Simulation summary

When the (10-11) surface of FeNi6 in R-3 (8.2 Å film) is calculated with GGA-PBEsol, the density of states within about 0.2 eV of the Fermi energy is 1.261 states/eV per atom, the spin polarisation in the vicinity of the Fermi level is -74.28 % and the largest local spin magnetic moment μ$_{spin}$ is 2.800 Bohr magnetons.
We ran GGA-PBEsol on Gd$_{2}$Te$_{3}$ in Pnma and found that its atomic volume is 30 Å3/atom.
When the (010) BaMgF$_{4}$ surface in Cmcm (21.6 Å thick film) is calculated with GGA-PBEsol, the electron affinity (EA) is 1.7 eV.
We ran LDA on K$_{2}$Na$_{2}$HgAs$_{2}$ in R$\bar{3}$m and found that its conduction-band effective mass is 0.21 m_0.
We ran HSE on substitutional Pd on the Pt site in Pt$_{2}$In$_{3}$ in P$\bar{3}$m1 (substitution level 1/18) and found that its density of states within about 0.4 eV of the Fermi energy is 0.194 states/eV per atom.
We ran MACE-MPA-0 (machine-learned potential) on VAl5 in P6322 and found that its elastic stiffness c44 is 57.92 GPa, its Poisson's ratio (Voigt–Reuss–Hill average) is 0.271, its longitudinal sound velocity v$_{l}$ (polycrystalline) is 7.273 km/s, its polycrystalline transverse sound velocity is 4.079 km/s and its Debye temperature (elastic) is 548.1 K.
When substitutional Se on the Te site in Hf$_{6}$NiTe$_{2}$ in P31m (substitution level 1/6) is calculated with MACE-MPA-0 (machine-learned potential), the ΔE$_{sub}$ is -0.5 eV.
We ran GGA-PBEsol on the (100) TaCo$_{4}$Al$_{3}$ surface in I4/mmm (6.1 Å thick film) and found that its E$_{surf}$ is 2.3 J m⁻².
When the (11$\bar{2}$0) Ba$_{2}$AuO$_{2}$Br surface in R$\bar{3}$m (6.4 Å thick film) is calculated with HSE, the electron affinity (EA) is 1.4 eV.
When substitutional Se on the Si site (site 3 of 3) in 6H-SiC (substitution level 1/24) is calculated with vdW-DF2 (remark: doubtful: it includes the strain energy of another functional's geometry), the ΔE$_{sub}$ is 6.3 eV.
We ran v2-sregTM on the (10$\bar{1}$1) TiAl surface in R$\bar{3}$m (10.0 Å thick film) and found that its work function Φ is 4.3 eV.
We ran PBEsol+DMFT on the neutral Sb vacancy in Hf$_{6}$VSb$_{2}$ in P31m (supercell of 27 atoms) and found that its maximum PM-phase persistent d-shell moment is 0.208 Bohr magnetons and its maximum instantaneous local moment of a d shell is 1.886 Bohr magnetons.
We ran GGA-PBEsol on the (100) ZrIrP surface in Pnma (16.2 Å thick film) and found that its work function Φ is 4.6 eV.
When substitutional In on the Hg site (site 2 of 2) in MgCd$_{3}$Hg$_{2}$Te$_{6}$ in C2 (substitution level 1/6) is calculated with GGA-PBEsol (remark: doubtful), the ΔE$_{sub}$ is 0.2 eV.
In experiments on NbC (Fm-3m), the bulk modulus is 296 GPa. We ran PET-OMat-S (machine-learned potential) on cubic NbC and found that its K$_{0}$ is 283 GPa.
We ran HSE on the neutral Bi vacancy in SrAuBi in P6$_{3}$mc (24-site supercell, all Δμ = 0 relative to the elemental phases) (remark: doubtful: it includes the strain energy of another functional's geometry) and found that its formation energy E$_{f}$ is 2.0 eV.
When substitutional Br on the Te site (next to 2 Cd and 2 Zn) in ordered Cd$_{0.6}$Zn$_{0.4}$Se$_{0.2}$Te$_{0.8}$ in F222 (substitution level 1/12) is calculated with r²SCAN+SOC (remark: doubtful: it includes the strain energy of another functional's geometry), the ΔE$_{sub}$ is 0.8 eV.
When the (001) LiInSi$_{2}$O$_{6}$ surface in C2/c (7.6 Å thick film) is calculated with HSE12, the calculated direct gap E$_{g}$,dir is 3.827 eV.
When an ultrathin sheet of Tl$_{2}$ZrBr$_{6}$ in R$\bar{3}$ (layer count 3) is calculated with rVV10, the cleavage energy is 0.3 J m⁻².
When the (110) TiTaNiAu surface in P4mm (4.5 Å thick film) is calculated with r²SCAN, the calculated band-gap energy is 0.0 eV.
When a neutral Te vacancy in CsLaSTe in R3m (28-atom cell) is calculated with r²SCAN+rVV10 (remark: doubtful: the moment doesn't fit the electron count, so bands are partly filled on this k-mesh), the calculated largest E$_{g}$ near the Fermi energy is 1.388 eV and the calculated energy of the lowest unoccupied state relative to the highest occupied state is 0.000 eV.
We ran r²SCAN on ordered In$_{0.25}$Ga$_{0.5}$Al$_{0.25}$P in P1 and found that its length of lattice vector a is 3.939 Å, its b-axis length is 6.822 Å and its length of lattice vector c is 6.835 Å.
When an ultrathin sheet of Bi$_{2}$Sb$_{4}$S$_{4}$Te$_{5}$ is calculated with HSE, the electron affinity (EA) is 4.5 eV.
We ran MGGAC on the (100) PdZrAs$_{2}$ surface in P4/nmm (5.8 Å thick film) (remark: doubtful) and found that its density of states within about 0.2 eV of the Fermi energy is 0.549 states/eV per atom.